Calculated properties

monoclinic O<sub>2</sub>Zr by DFT (r2SCAN) => electron density of states mass 2.9 m_e, effective density of conduction states at 300 K 1.2e+20 per cm³, distance to the next conduction band 0.26 eV, hole mass 2.5 m_e, hole density of states mass 4.0 m_e, effective density of valence states at 300 K 2e+20 per cm³
Y4Bi3P [Cmmm] by hybrid DFT (HSE06) => calculated band gap 0.00 eV
Cs<sub>2</sub>PuSe<sub>3</sub> [C2/c] by r2SCAN+rVV10 => nearest neighbours (Pu–Se) 2.63 Å, nearest neighbours (Cs–Se) 3.59 Å
AgCl<sub>6</sub>SeTl [P312] by r2SCAN+rVV10 shifted to the HSE06 gap => onset of direct absorption at 1 per μm 2.87 eV, calculated onset above band gap 0.21 eV, onset of direct absorption at 10 per μm 3.06 eV, direct absorption at 589 nm 0.00 per μm, efficiency of an ideal solar cell 0.5 μm thick by direct absorption 5.6 %